{"compound": "Al5Sc3N8", "space_group": "Cm, #8", "system": "at the lattice parameters of Ga3Al5N8", "method": "DFT-PBE", "hole eff. mass (directional harmonic avg.) [mₑ]": 3.175}
{"compound": "BaSrTi2O6", "space_group": "P4/mmm", "system": "+2.4% biaxial strain in the (110) plane", "method": "DFT-PBEsol", "hole eff. mass (directional harmonic avg.) [mₑ]": 1.149, "strain energy [meV atom⁻¹]": 14.07, "mean biaxial stress (tension positive) [GPa]": 7.584}
{"compound": "magnesium oxide", "space_group": "Fm-3m, #225", "system": "(001) plane strained biaxially by +3%, remaining dimensions unchanged", "method": "DFT-r2SCAN", "hole eff. mass (directional harmonic avg.) [mₑ]": 0.874, "strain energy [meV atom⁻¹]": 18.56, "mean biaxial stress (tension positive) [GPa]": 10.30}
{"compound": "MoHfGaAlO8", "space_group": "Cm, #8", "system": "-2.4% isotropic strain within the (010) plane", "method": "GLLB-SC", "remark": "doubtful", "hole eff. mass (directional harmonic avg.) [mₑ]": 7.289}
{"compound": "HfGeSi2O8", "space_group": "P3m1", "method": "AM05", "hole eff. mass (directional harmonic avg.) [mₑ]": 1.905}
{"compound": "AlScN2", "space_group": "P2/m, #10", "method": "DFT-r2SCAN", "hole eff. mass (directional harmonic avg.) [mₑ]": 0.457}
{"compound": "ZnCdSeTe", "space_group": "Pm, #6", "system": "+2% isotropic strain within the (001) plane", "method": "DFT-PBE", "hole eff. mass (directional harmonic avg.) [mₑ]": 0.179, "strain energy [meV atom⁻¹]": 4.778, "mean biaxial stress (tension positive) [GPa]": 1.388}
{"compound": "GeSi3O8", "space_group": "C2/m, #12", "system": "+1% [001] uniaxial strain", "method": "DFT-r2SCAN", "hole eff. mass (directional harmonic avg.) [mₑ]": 1.261}
{"compound": "SnGeSSe", "space_group": "Pmc21", "method": "DFT-PBE", "hole eff. mass (directional harmonic avg.) [mₑ]": 0.392}
{"compound": "AlGaSc2O6", "space_group": "P-6m2, #187", "system": "-0.8% [0001] uniaxial strain", "method": "DFT-PBEsol", "hole eff. mass (directional harmonic avg.) [mₑ]": 1.095, "strain energy [meV atom⁻¹]": 0.511, "uniaxial stress σ (positive in tension) [GPa]": -1.661}
{"compound": "cubic K3Sb", "space_group": "Fm-3m", "system": "at 3 GPa", "method": "PBE+D3", "remark": "doubtful", "hole eff. mass (directional harmonic avg.) [mₑ]": 0.921}
{"compound": "Al4PAs3", "space_group": "Pmm2, #25", "system": "(001) plane strained biaxially by +2.25%, remaining dimensions unchanged", "method": "r2SCAN+D3(BJ)", "hole eff. mass (directional harmonic avg.) [mₑ]": 0.274}
{"compound": "In5Cl9", "space_group": "R-3c, #167", "system": "at a pressure of 6 GPa", "method": "vdW-DF2", "hole eff. mass (directional harmonic avg.) [mₑ]": 1.386}
{"compound": "Cs2AgInCl6 double perovskite", "space_group": "Fm-3m", "system": "+4.5% biaxial strain in the (001) plane", "method": "DFT-PBEsol", "remark": "doubtful", "hole eff. mass (directional harmonic avg.) [mₑ]": 0.786}
{"compound": "Hf2BiKO6", "space_group": "Amm2, #38", "system": "at a pressure of 5 GPa", "method": "DFT-r2SCAN", "hole eff. mass (directional harmonic avg.) [mₑ]": 1.708}
{"compound": "Pb2ZrTiO6", "space_group": "Fm-3m", "method": "DFT-r2SCAN", "hole eff. mass (directional harmonic avg.) [mₑ]": 0.470}